Simulation summary

[r²SCAN] TaVPd₂ in P4mm: magnetization M = 0.16 Bohr magnetons per atom
[LDA] Y₂ZnIn, thin (110)-oriented layer, with a thickness of about 10 Å: WF = 3.24 eV
[rev-vdW-DF2] PdCuZnAl in P4mm, (110) surface, 12.9 Å film (remark: doubtful): mean density of states in a window of roughly ±0.2 eV centred on EF = 0.311 states/eV per atom
[LDA] Y3Ag3SnSe8 in R-3m, Pb substituting for Ag, 1 in 6 (remark: doubtful: it includes the strain energy of another functional's geometry): ΔE_sub = -0.98 eV
[HISS] Ti₂WCu₄Al in P2₁/m: mean density of states in a window of roughly ±0.4 eV centred on EF = 0.370 states/eV per atom
[r²SCAN] MnCoCuNi in Pmmm (remark: doubtful): atomic volume = 11.7 Å³/atom
[PET-MAD-S 1.6 (machine-learned potential)] Y₆PtZn₅ in Cmmm: minimum optical phonon frequency ω_min at the Γ point (imaginary modes negative) = 53.35 cm⁻¹
[AM05] Na3InCl6 in R-3, Te substituting for Cl, 1 in 18 (remark: doubtful: it includes the strain energy of another functional's geometry): ΔE_sub = 3.02 eV
[HISS] B8 aluminum phosphide: mean density of states in a window of roughly ±0.4 eV centred on EF = 0.088 states/eV per atom
[r2SCAN+SOC] Cu₂GeS₃ (copper germanium sulfide) in Imm2, Si-for-S substitution (Si_S) (next to 2 Cu and 2 Ge), 1 out of 15: mean density of states in a window of roughly ±0.4 eV centred on EF = 0.242 states/eV per atom
[HSE12s] SrCaCuGe₂Si in Fmmm, Na-for-Ca substitution (Na_Ca), 1 out of 4: mean density of states in a window of roughly ±0.4 eV centred on EF = 0.205 states/eV per atom
[HISS] Mg₂BN₂Br, thin (010)-oriented layer, t ≈ 10 Å, outermost B atoms replaced with Ga: electron affinity (EA) = 2.52 eV
[r²SCAN] LaRh2ZnSi in P4/nmm, neutral Si vacancy, 30-atom cell: mean density of states in a window of roughly ±0.4 eV centred on EF = 0.416 states/eV per atom
[r²SCAN] TaCu₅, thin (101)-oriented layer, ~10 Å slab cut parallel to {301} of the tetragonal parent structure, with Pt occupying the outermost Cu sites: mean density of states in a window of roughly ±0.2 eV centred on EF = 0.467 states/eV per atom
[HSE] Zn₂HfO₄ in Imma, neutral O vacancy defect (Vac_O) (next to 2 Hf and 2 Zn), 28-atom cell, μi = μi(pure element) (remark: doubtful: it includes the strain energy of another functional's geometry): ΔEf = 5.57 eV
[PBEsol+DMFT] W2MoVS8 in Imm2: largest paramagnetic-state d-shell local moment at long times = 0.271 Bohr magnetons, largest instantaneous d-shell magnetic moment = 1.791 Bohr magnetons